DFT results

When an O atom (bonded to 2 In and 2 Zn; 3.39 Å from the defect) at two interstitial H from a split H2 (charge 0; as one H on metal and a hydroxyl; the metals nearest to either H are Zn at 1.6 Å, Zn at 2.4 Å, In at 2.5 Å, Zn at 2.6 Å and In at 2.7 Å) in amorphous In-Zn-O with In:Zn = 2:1 is calculated with r2SCAN (remark: such values missed their lab check; a learned potential made the glass), the ¹⁷O C_Q is -1.81 MHz and the η (EFG) is 0.47.
When an O atom (bonded to 3 In and 1 Zn; 3.17 Å from the defect) at an O vacancy holding one H (charge -1; as H on metal; the missing O was bonded to 3 In; nearest metals In at 1.7 Å, In at 2.0 Å, In at 2.3 Å, In at 2.9 Å and Zn at 3.4 Å) in amorphous In-Zn-O with In:Zn = 5:1 is calculated with r2SCAN (remark: such values missed their lab check; a learned potential made the glass; the structure isn't a minimum in HSE06; it may ionize in a larger cell; metals trap two of the electrons, and in HSE06 such forms are almost never as stable as charge +1), the ¹⁷O C_Q is 4.78 MHz and the η (EFG) is 0.19.
When an O atom (bonded to 3 In and 1 Ga; 2.75 Å from the defect) at interstitial H (charge -1; as H on metal; nearest metals Ga at 1.8 Å, In at 1.9 Å, Ga at 2.5 Å, Ga at 2.9 Å and Ga at 3.1 Å) in amorphous In-Ga-O with In:Ga = 2:1 is calculated with LAK on r2SCAN geometries (remark: such values missed their lab check; a learned potential made the glass; usually not the lowest form at this charge), the ¹⁷O C_Q is 1.73 MHz.
We ran LAK on r2SCAN geometries on an O atom (bonded to 2 Ga and 1 Zn; 2.86 Å from the defect) at an O vacancy (charge 0; the missing O was bonded to 2 Ga and 1 Zn; nearest metals Ga at 1.5 Å, Ga at 1.6 Å, Zn at 1.9 Å, Ga at 3.5 Å and Zn at 3.5 Å) in amorphous InGaZnO_x (In/Ga/Zn molar ratio 1/3/2) (remark: such values missed their lab check; a learned potential made the glass) and found that its ¹⁷O C_Q is 3.50 MHz.